Within r²SCAN, NaNp2S3 (Immm) is found to have a formation energy from the elements of -1.94 eV per atom. Within r²SCAN, Ba(O2)2 (C2/c) is found to have a worst-axis ρ<sub>0λ</sub> of 92.1 ×10⁻¹⁶ Ω m² and a transport spin polarization of -100 %. Within GW (G0W0 from r2SCAN), YBiO4 (P2/c) is found to have a calculated min. direct gap of 2.33 eV, a QP renormalization factor Z<sub>VBM</sub> of 0.71, a CBM quasiparticle weight Z of 0.77, a calculated electronic band gap E<sub>g</sub> with SOC included of 2.30 eV and a calculated spin-orbit-corrected direct band-gap energy of 2.36 eV. Within r2SCAN+rVV10, triclinic C<sub>6</sub>H<sub>16</sub>N<sub>2</sub>S<sub>4</sub>W (P-1, triclinic) is found to have an electron m* (∥ a) of 0.99 m0, an electron effective mass at 2° from the c axis of 3.5 m0 and an effective mass of electrons normal to the (010) plane of 44 m0. cubic V<sub>6</sub>NiPd (Pm-3, cubic) was studied in r²SCAN, where its abs(C<sub>Q</sub>) for Ni equals 1.38 MHz, its highest nuclear quadrupole resonance frequency of nickel equals 0.723 MHz, its Pd-site V<sub>zz</sub> equals 0.22 ×10²¹ V/m², its asymmetry parameter η of the Pd EFG tensor equals 0.28, its abs(C<sub>Q</sub>) for Pd equals 3.59 MHz and its highest nuclear quadrupole resonance frequency of palladium equals 1.06 MHz. triclinic Rb<sub>2</sub>In<sub>2</sub>B<sub>2</sub>P<sub>4</sub>O<sub>16</sub>(OH)<sub>2</sub> (P-1, triclinic) was studied in r²SCAN, where its E_above_hull equals 0.0 meV/atom, its cohesion energy equals 5.24 eV per atom and its calculated density equals 3.72 g/cm³. Within r2SCAN+rVV10, hexagonal Cs<sub>4</sub>RbNaAs<sub>2</sub> (P-6m2, hexagonal) is found to have an arsenic 4p occupation number per atom of 4.7 and a centre of gravity of the occupied As 4p states with respect to the top of the valence band of -0.57 eV. rock-salt cesium chloride was studied in r2SCAN+rVV10, where its mean Bader basin volume V<sub>Bader</sub> of Cs equals 40.0 Å^3 and its mean Bader basin volume V<sub>Bader</sub> of Cl equals 39.6 Å^3.